BrFHf2N2, two-dimensional (2D) nanosheet / SevenNet-0 (machine-learned potential) / average in-plane Young's modulus Y_2D 84.28 N/m
MoTe2, sheet / rSCAN / average in-plane Young's modulus Y_2D 82.94 N/m